Calculated properties

compound, space group, system, functional, computed largest gap near EF [eV], computed HOMO-LUMO gap [eV], experiment
Sc3InGaN5, "Cm, No. 8", -, GGA-PBEsol, 0.984, 0.984, -
GeO, P4/nmm, "neutral O vacancy, 32-atom cell", optB88-vdW, 0.442, 0.442, -
S, "P3_221, No. 154", "substitutional antimony dopant, 1 of 27 replaced", GGA-PBE, 0.906, 0.708, undoped S (Fddd): band gap = 2.65 eV (298 K)
AgGaTe2, "I-42d, No. 122", -, GGA-PBE, 0.331, 0.331, "band gap = 1.32 eV (chalcopyrite, direct)"